the hcp Ru (11$\bar{2}$4)[1$\bar{1}$00] symmetrical tilt grain boundary containing O (interstitial, 3.1 solute atoms/nm²) was studied in r2SCAN, where its shortest O-Ru distance equals 1.95 Å, its Bader charge of the O solute equals -0.98 e and its expansion normal to the boundary, relative to the clean one equals 0.15 Å.